At the transition-state theory on r2SCAN+rVV10 (no better than guessing on published processes) level, the initial uptake of tetrakis(tert-butoxo)hafnium after the inhibitor butanethiol (100 Pa; a layer with a one-molecule gap in each cell wherever it stays) on bare Cu(111) as against amorphous HfO2 with 6.7 × 10¹⁴ OH/cm² (p_precursor = 10 Pa) (remark: this method missed its lab check on sticking probabilities; first steps on ideal surfaces, not a film's selectivity; one patch of a glass that a learned potential made; this approach missed its lab check on selectivity; uptake on Cu(111) may be too high; uptake on HfO2 is rough) shows a log10 of the uptake rate on Cu(111) over that on HfO2 (150 °C) of -27.4 and a log10 of the uptake rate on Cu(111) over that on HfO2 (250 °C) of -21.9.